Relaxed structures from a DFT study of interstitial Na at the perfect basal screw dislocation in GaN (P63mc)

They can include metastable forms and reference structures, such as a clean host or a free molecule. Learned potentials proposed many of the starting structures, and made any amorphous part.

The defect in the dipole's cell (Ga288N288Na, net moment 1 μB), relaxed in r2SCAN:
577
Lattice="16.6421 -15.5336 1.5917 16.5744 15.5336 -1.592 0 0 12.7345" pbc="T T T"
N 23.265 7.508 -0.749
Ga 10.363 8.084 -0.617
N 12.204 7.452 -0.468
Ga 21.419 8.112 -0.534
N 21.432 10.057 -0.508
Ga 12.206 10.668 -0.482
N 21.453 4.872 -0.411
Ga 12.217 5.502 -0.408
N 17.736 7.456 -0.408
Ga 15.897 8.09 -0.395
N 15.899 10.04 -0.402
Ga 17.738 10.677 -0.401
N 15.902 4.865 -0.301
Ga 17.739 5.505 -0.311
N 17.734 12.628 -0.33
Ga 15.895 13.262 -0.304
N 12.197 2.266 -0.17
Ga 24.462 3.168 -0.167
N 17.708 2.27 -0.092
Ga 15.883 2.914 -0.121
Ga 21.359 2.909 -0.072
Ga 29.776 2.913 0.148
N 15.915 -0.319 0.159
Ga 12.235 0.321 0.191
Ga 17.747 0.322 0.155
N 23.014 2.112 0.189
N 26.143 2.248 0.19
N 3.866 2.27 0.201
N 17.76 -2.912 0.345
Ga 15.925 -2.267 0.313
N 21.384 -0.385 0.283
N 12.246 -2.906 0.388
N 10.424 -0.319 0.38
Ga 10.412 -2.262 0.526
Ga 21.429 -2.313 0.466
Ga 23.188 0.255 0.451
Ga 26.105 5.54 0.545
N 10.412 -5.469 0.629
Ga 7.61 2.902 0.561
N 7.614 4.851 0.615
Ga 23.306 -4.849 0.684
N 23.292 -2.891 0.681
N 24.284 4.876 0.78
Ga 24.211 8.082 0.844
Ga 6.702 -4.846 0.917
N 27.008 -5.497 0.952
N 6.69 -2.892 0.951
Ga 9.443 5.489 0.972
N 9.43 7.442 0.961
Ga 27.01 -2.274 1.073
N 20.501 7.451 1.073
Ga 13.133 8.085 1.131
N 13.136 10.034 1.113
Ga 20.506 10.674 1.106
N 28.847 -2.916 1.204
Ga 4.854 -2.273 1.165
N 27.02 -0.324 1.22
N 13.143 4.861 1.208
Ga 20.504 5.498 1.19
N 14.973 7.453 1.197
Ga 18.662 8.088 1.176
N 18.665 10.04 1.181
Ga 14.974 10.673 1.191
Ga 6.645 0.348 1.308
N 9.39 2.25 1.252
N 18.66 4.866 1.287
Ga 14.978 5.502 1.276
N 14.972 12.623 1.272
Ga 18.66 13.262 1.269
N 4.839 -0.323 1.381
N 32.537 -0.322 1.442
Ga 28.845 0.314 1.394
Ga 13.126 2.914 1.412
Ga 1.151 0.323 1.469
N 20.378 2.242 1.521
N 14.954 2.271 1.484
Ga 18.594 2.911 1.503
N 15.025 -13.267 1.697
Ga 18.688 -12.617 1.738
Ga 14.99 0.322 1.733
N 28.84 2.263 1.722
N 13.165 -0.32 1.798
N 18.644 -0.337 1.78
Ga 20.473 0.304 1.831
Ga 4.799 2.922 1.833
N 13.193 -10.672 1.941
N 18.703 -10.667 1.9
Ga 15.029 -10.03 1.895
N 15.004 -2.91 1.918
Ga 18.674 -2.282 1.939
Na 24.428 2.122 1.943
Ga 27.026 2.918 1.875
Ga 20.539 -10.026 1.996
N 15.016 -8.082 1.979
Ga 18.693 -7.45 2.008
Ga 13.179 -7.44 2.037
N 18.686 -5.506 2.009
Ga 15.011 -4.857 1.992
N 20.502 -2.949 2.048
Ga 13.168 -2.266 1.957
Ga 9.442 0.321 1.962
N 6.591 2.238 2.022
N 20.535 -8.079 2.102
N 13.173 -5.494 2.061
Ga 20.527 -4.886 2.092
N 27.005 4.858 2.109
N 9.489 -8.057 2.183
Ga 9.474 -4.849 2.238
N 9.462 -2.901 2.157
N 24.261 -0.311 2.185
Ga 6.666 5.485 2.197
Ga 24.235 -7.453 2.315
N 24.238 -5.498 2.295
Ga 24.232 -2.262 2.3
N 23.284 7.373 2.437
N 7.637 -5.496 2.485
Ga 26.075 -4.862 2.534
Ga 7.639 -2.256 2.534
Ga 23.289 5.378 2.487
N 26.067 -2.91 2.63
N 10.387 4.851 2.604
Ga 10.364 8.079 2.567
Ga 21.448 8.06 2.646
N 12.206 7.45 2.716
N 21.444 10.021 2.673
Ga 12.21 10.661 2.702
N 3.923 -2.907 2.757
Ga 29.775 -2.276 2.819
N 7.684 -0.313 2.751
Ga 10.374 2.909 2.841
N 21.434 4.828 2.771
Ga 12.218 5.5 2.776
N 17.735 7.455 2.774
Ga 15.896 8.089 2.788
N 15.899 10.039 2.781
Ga 17.739 10.673 2.782
Ga 26.089 0.257 2.871
N 15.896 4.864 2.883
Ga 17.735 5.505 2.872
N 17.736 12.624 2.852
Ga 15.898 13.26 2.878
N 2.081 -0.322 3.034
N 29.779 -0.325 2.973
Ga 3.905 0.335 3.021
Ga 31.61 0.316 3.049
N 12.197 2.265 3.015
N 17.673 2.266 3.112
Ga 15.86 2.914 3.071
Ga 21.301 2.871 3.089
N 17.768 -13.264 3.307
Ga 15.94 -12.623 3.306
N 15.901 -0.324 3.348
Ga 17.729 0.318 3.345
Ga 29.762 2.909 3.332
Ga 12.234 0.32 3.374
N 22.918 2.06 3.373
N 3.868 2.269 3.383
N 15.946 -10.673 3.474
Ga 17.781 -10.031 3.498
N 17.754 -2.917 3.538
Ga 15.92 -2.271 3.499
N 21.358 -0.414 3.47
N 26.03 2.229 3.463
N 21.467 -10.662 3.59
Ga 12.269 -10.028 3.56
N 12.25 -8.08 3.632
N 17.773 -8.084 3.593
Ga 15.936 -7.444 3.574
N 15.929 -5.497 3.586
Ga 17.768 -4.863 3.594
N 12.243 -2.914 3.572
N 10.423 -0.322 3.562
Ga 21.466 -7.452 3.712
N 21.464 -5.503 3.705
Ga 12.247 -4.859 3.659
Ga 10.41 -2.265 3.709
Ga 21.418 -2.328 3.651
Ga 23.167 0.238 3.696
Ga 7.611 2.902 3.745
Ga 10.41 -7.441 3.777
N 10.408 -5.493 3.815
N 7.615 4.85 3.799
Ga 26.055 5.478 3.754
N 23.303 -8.097 3.885
Ga 23.303 -4.862 3.87
N 23.282 -2.911 3.872
Ga 24.202 8.061 4.009
N 27.011 -5.503 4.137
Ga 6.702 -4.853 4.098
N 6.69 -2.899 4.134
N 24.229 4.821 4.123
N 9.431 7.44 4.146
Ga 9.444 5.488 4.157
Ga 4.855 -2.275 4.347
Ga 27.02 -2.297 4.268
N 20.504 7.443 4.256
Ga 13.133 8.084 4.316
N 13.137 10.033 4.3
Ga 20.508 10.668 4.28
N 28.857 -2.926 4.388
N 27.048 -0.353 4.435
N 9.391 2.25 4.435
N 13.142 4.861 4.393
Ga 20.502 5.491 4.367
N 14.973 7.453 4.381
Ga 18.664 8.085 4.356
N 18.666 10.037 4.363
Ga 14.976 10.671 4.375
Ga 6.645 0.348 4.49
Ga 24.114 2.892 4.46
N 18.654 4.868 4.471
Ga 14.977 5.503 4.461
N 14.978 12.62 4.456
Ga 18.661 13.26 4.451
N 4.84 -0.324 4.564
N 32.542 -0.324 4.621
Ga 1.155 0.322 4.65
Ga 28.859 0.312 4.586
Ga 13.121 2.914 4.601
N 14.946 2.271 4.68
N 20.35 2.252 4.724
Ga 18.574 2.916 4.694
N 15.016 -13.268 4.879
Ga 18.691 -12.617 4.92
Ga 14.985 0.322 4.922
N 28.831 2.26 4.91
N 13.161 -0.321 4.984
N 18.64 -0.335 4.969
Ga 20.463 0.319 5.003
Ga 4.8 2.922 5.016
Ga 27 2.908 5.031
N 13.191 -10.676 5.125
N 18.705 -10.667 5.083
Ga 15.026 -10.031 5.078
N 15.001 -2.91 5.105
Ga 13.165 -2.269 5.141
Ga 18.673 -2.279 5.126
Ga 9.443 0.322 5.144
Ga 20.54 -10.026 5.181
N 15.013 -8.082 5.163
Ga 13.176 -7.442 5.219
Ga 18.696 -7.446 5.193
N 13.172 -5.496 5.244
N 18.69 -5.5 5.195
Ga 15.009 -4.858 5.176
N 6.592 2.238 5.206
N 20.535 -8.08 5.288
Ga 20.53 -4.873 5.286
N 9.461 -2.905 5.339
N 20.507 -2.931 5.254
N 24.279 -0.348 5.338
N 27.013 4.853 5.298
N 9.471 -8.098 5.373
Ga 9.47 -4.855 5.417
Ga 6.666 5.486 5.381
Ga 24.235 -7.455 5.5
N 24.239 -5.502 5.482
Ga 24.24 -2.284 5.482
N 23.27 7.449 5.636
N 7.635 -5.511 5.66
Ga 26.078 -4.873 5.72
Ga 7.639 -2.255 5.715
Ga 23.261 5.502 5.714
N 26.071 -2.927 5.816
N 10.387 4.851 5.79
Ga 10.365 8.079 5.753
Ga 21.428 8.087 5.832
N 3.923 -2.912 5.936
N 7.685 -0.314 5.932
N 12.206 7.45 5.901
N 21.437 10.04 5.858
Ga 12.209 10.666 5.885
Ga 29.783 -2.279 6.002
Ga 26.048 0.314 6.006
Ga 10.373 2.909 6.028
N 21.434 4.862 5.963
Ga 12.218 5.5 5.962
N 17.735 7.457 5.958
Ga 15.896 8.09 5.972
N 15.9 10.04 5.965
Ga 17.74 10.675 5.963
N 17.737 12.626 6.035
N 23.16 2.221 6.149
N 15.897 4.866 6.068
Ga 17.734 5.508 6.056
Ga 15.899 13.261 6.062
N 2.082 -0.323 6.217
N 29.799 -0.329 6.154
Ga 3.905 0.335 6.203
Ga 31.624 0.317 6.23
N 12.195 2.266 6.203
Ga 21.366 2.902 6.213
N 17.677 2.27 6.31
Ga 15.862 2.916 6.263
N 17.773 -13.266 6.487
Ga 15.948 -12.621 6.481
N 15.905 -0.321 6.534
Ga 17.733 0.324 6.532
Ga 29.787 2.917 6.492
N 21.433 -0.329 6.645
Ga 12.233 0.321 6.56
N 3.868 2.269 6.566
N 26.015 2.269 6.625
N 15.951 -10.672 6.653
Ga 12.267 -10.027 6.738
Ga 17.784 -10.027 6.68
N 17.756 -2.909 6.726
Ga 15.92 -2.268 6.684
N 10.422 -0.32 6.745
N 21.468 -10.662 6.773
N 12.247 -8.077 6.814
N 17.775 -8.08 6.777
Ga 15.938 -7.441 6.755
N 15.932 -5.494 6.769
Ga 12.246 -4.857 6.839
Ga 17.77 -4.857 6.779
N 12.242 -2.912 6.756
Ga 21.45 -2.276 6.832
Ga 23.247 0.337 6.787
Ga 10.406 -7.439 6.947
Ga 21.467 -7.448 6.897
N 21.468 -5.499 6.89
Ga 10.41 -2.262 6.889
Ga 7.61 2.903 6.93
Ga 26.073 5.524 6.925
N 10.406 -5.49 6.992
N 7.614 4.851 6.983
N 23.304 -8.096 7.07
Ga 23.305 -4.856 7.056
N 23.29 -2.904 7.058
Ga 24.211 8.12 7.191
N 27.013 -5.505 7.324
Ga 6.7 -4.848 7.273
N 6.69 -2.894 7.313
N 24.245 4.889 7.289
Ga 9.443 5.489 7.341
N 9.431 7.441 7.331
Ga 27.021 -2.274 7.435
Ga 24.262 2.948 7.426
N 20.496 7.461 7.442
Ga 4.854 -2.274 7.527
Ga 13.133 8.087 7.5
Ga 18.657 8.093 7.541
N 13.136 10.037 7.483
N 18.663 10.044 7.548
Ga 20.501 10.683 7.464
N 28.855 -2.919 7.569
N 27.05 -0.324 7.57
N 9.389 2.251 7.62
N 13.143 4.862 7.578
Ga 14.978 5.505 7.647
Ga 20.491 5.51 7.552
N 14.973 7.455 7.566
Ga 14.975 10.673 7.558
N 14.975 12.623 7.639
Ga 18.658 13.265 7.635
N 4.839 -0.323 7.747
Ga 6.645 0.349 7.674
N 18.659 4.869 7.654
N 32.545 -0.323 7.807
Ga 1.157 0.324 7.834
Ga 28.869 0.314 7.752
Ga 13.123 2.915 7.787
N 14.949 2.273 7.868
N 20.456 2.279 7.865
Ga 18.634 2.916 7.858
N 15.034 -13.267 8.054
Ga 18.692 -12.616 8.101
N 18.677 -0.318 8.145
Ga 14.987 0.325 8.106
N 28.882 2.263 8.067
N 13.163 -0.318 8.168
Ga 20.504 0.341 8.189
Ga 4.798 2.923 8.2
Ga 27.087 2.941 8.155
N 13.203 -10.669 8.299
N 18.706 -10.666 8.265
Ga 15.035 -10.026 8.257
N 15.017 -8.077 8.345
N 15.002 -2.906 8.289
Ga 13.166 -2.265 8.323
Ga 18.687 -2.267 8.306
Ga 9.442 0.322 8.329
Ga 20.54 -10.025 8.363
Ga 13.181 -7.435 8.396
Ga 18.699 -7.439 8.376
N 13.173 -5.489 8.425
N 18.698 -5.491 8.378
Ga 15.011 -4.853 8.358
N 20.526 -2.901 8.426
N 6.59 2.239 8.39
N 20.536 -8.078 8.471
Ga 20.538 -4.853 8.464
N 9.464 -2.891 8.52
N 24.294 -0.301 8.491
N 27.038 4.884 8.457
N 9.474 -8.062 8.555
Ga 9.477 -4.837 8.595
Ga 6.665 5.487 8.565
Ga 24.237 -7.451 8.684
N 24.243 -5.496 8.665
Ga 24.245 -2.251 8.653
N 7.641 -5.469 8.843
Ga 23.248 5.587 8.839
N 23.26 7.519 8.799
Ga 26.079 -4.858 8.9
Ga 7.638 -2.253 8.897
Ga 10.364 8.085 8.935
N 26.073 -2.906 8.989
N 10.387 4.852 8.973
Ga 21.416 8.117 9.015
N 21.431 10.063 9.043
N 3.921 -2.9 9.119
N 7.684 -0.311 9.116
Ga 26.084 0.328 9.148
N 21.443 4.898 9.142
Ga 12.217 5.502 9.145
N 12.205 7.453 9.085
N 17.735 7.457 9.143
N 15.898 10.041 9.149
Ga 12.207 10.671 9.069
Ga 17.737 10.679 9.149
Ga 29.78 -2.276 9.185
N 23.208 2.25 9.179
Ga 10.372 2.91 9.212
Ga 17.739 5.506 9.241
Ga 15.896 8.091 9.156
N 17.734 12.629 9.22
Ga 15.895 13.263 9.247
N 29.792 -0.326 9.335
N 15.903 4.866 9.251
N 2.08 -0.319 9.403
Ga 3.904 0.337 9.388
Ga 31.621 0.318 9.414
N 12.195 2.267 9.386
Ga 15.888 2.915 9.438
Ga 21.418 2.945 9.395
N 17.718 2.275 9.474
N 17.776 -13.264 9.67
Ga 15.952 -12.619 9.663
N 15.919 -0.316 9.713
Ga 12.233 0.323 9.743
Ga 17.75 0.328 9.709
N 26.157 2.276 9.708
Ga 29.798 2.919 9.676
N 15.953 -10.669 9.836
N 21.464 -0.304 9.827
N 3.866 2.271 9.75
Ga 12.29 -10.01 9.912
Ga 17.786 -10.026 9.862
Ga 15.939 -7.438 9.938
N 12.245 -2.905 9.94
N 17.762 -2.904 9.902
Ga 15.926 -2.265 9.865
N 10.423 -0.316 9.93
N 21.467 -10.66 9.957
N 12.257 -8.063 9.994
N 17.776 -8.078 9.957
N 15.934 -5.491 9.951
Ga 17.773 -4.853 9.96
Ga 12.253 -4.848 10.023
Ga 21.463 -2.261 10.015
Ga 23.28 0.383 9.959
Ga 10.423 -7.409 10.123
Ga 21.468 -7.446 10.077
N 21.473 -5.495 10.066
Ga 10.412 -2.258 10.074
Ga 7.609 2.903 10.113
Ga 26.124 5.586 10.085
N 10.412 -5.468 10.172
Ga 23.308 -4.847 10.234
N 23.299 -2.891 10.23
Ga 24.474 3.122 10.209
N 7.614 4.852 10.166
N 23.304 -8.093 10.253
N 24.268 5.052 10.359
Ga 24.216 8.122 10.374
N 27.01 -5.496 10.505
Ga 6.699 -4.836 10.462
N 6.689 -2.884 10.499
Ga 9.443 5.491 10.524
N 9.43 7.444 10.512
Ga 27.015 -2.265 10.616
N 20.498 7.467 10.626
Ga 4.853 -2.269 10.712
Ga 20.5 5.514 10.743
N 14.972 7.455 10.749
Ga 13.133 8.088 10.683
Ga 18.657 8.095 10.726
N 13.135 10.038 10.666
N 18.662 10.046 10.732
Ga 14.974 10.674 10.743
Ga 20.499 10.689 10.652
N 28.85 -2.913 10.753
N 27.034 -0.313 10.752
N 9.388 2.251 10.804
N 13.145 4.862 10.76
N 18.668 4.869 10.838
Ga 14.98 5.504 10.828
N 14.972 12.624 10.824
Ga 18.657 13.267 10.82
N 4.838 -0.319 10.932
Ga 6.644 0.35 10.858
Ga 28.863 0.311 10.937
N 32.538 -0.321 10.994
Ga 1.152 0.325 11.019
N 14.958 2.272 11.039
N 20.491 2.282 11.041
Ga 13.129 2.915 10.965
Ga 18.656 2.916 11.039
N 15.041 -13.267 11.238
Ga 18.689 -12.615 11.287
N 13.168 -0.317 11.349
N 18.681 -0.317 11.323
Ga 14.993 0.325 11.285
N 28.898 2.258 11.254
Ga 27.106 2.916 11.349
N 18.704 -10.666 11.45
Ga 15.038 -10.025 11.441
Ga 20.512 0.335 11.373
Ga 4.797 2.923 11.384
N 13.205 -10.667 11.482
Ga 20.539 -10.024 11.547
N 15.019 -8.077 11.528
Ga 15.013 -4.853 11.542
N 15.005 -2.906 11.469
Ga 13.169 -2.263 11.507
Ga 18.689 -2.269 11.486
Ga 9.442 0.323 11.514
Ga 13.183 -7.432 11.583
Ga 18.697 -7.444 11.559
N 13.174 -5.487 11.61
N 18.695 -5.496 11.559
Ga 20.535 -4.866 11.638
N 20.522 -2.92 11.589
N 6.59 2.24 11.573
N 27.031 4.869 11.63
N 20.536 -8.078 11.652
N 9.497 -8.017 11.733
N 9.464 -2.89 11.705
N 24.265 -0.285 11.686
Ga 6.665 5.486 11.748
N 24.24 -5.492 11.846
Ga 9.479 -4.836 11.783
Ga 24.237 -2.248 11.833
Ga 24.235 -7.448 11.866
N 7.641 -5.465 12.03
Ga 23.255 5.586 12.023
Ga 26.076 -4.853 12.083
Ga 7.639 -2.253 12.084
N 26.067 -2.898 12.172
N 10.387 4.852 12.155
N 3.92 -2.896 12.306
N 7.683 -0.31 12.302
Ga 26.062 0.312 12.346
Ga 29.775 -2.275 12.371
Ga 10.374 2.909 12.393
N 29.78 -0.324 12.526
N 2.078 -0.318 12.587
Ga 3.903 0.336 12.572
Ga 31.611 0.318 12.601
N 17.771 -13.263 12.857
Ga 15.944 -12.621 12.854
N 15.948 -10.672 13.024
Ga 17.782 -10.03 13.048
N 21.466 -10.661 13.14
Ga 12.289 -10.018 13.1
N 17.774 -8.083 13.141
Ga 15.938 -7.442 13.123
N 15.932 -5.494 13.135
Ga 17.771 -4.859 13.142
N 12.258 -8.07 13.18
N 21.47 -5.499 13.248
Ga 12.253 -4.849 13.21
Ga 10.425 -7.409 13.321
Ga 21.467 -7.449 13.26
N 23.304 -8.095 13.435
